Q: What does r²SCAN+rVV10 give for HCl-adsorbed aminated monoclinic HfO₂(001) (3.8 HCl/nm² on a surface with 3.8 bridging NH₂/nm² and 3.8 bridging OH/nm²) (lateral cell area of 1.05 nm²) (remark: a rebuilt layer, which a real surface needn't reach; from a provisional projection; the starting surface has a lower form)?
A: The mean ICOHP of the intact N–Hf back bonds before modification, for surface N bonded to 1 H of the added atoms is -4.45 eV and the mean ICOHP of the intact N–Hf back bonds after modification, for surface N bonded to 1 added H is -3.15 eV.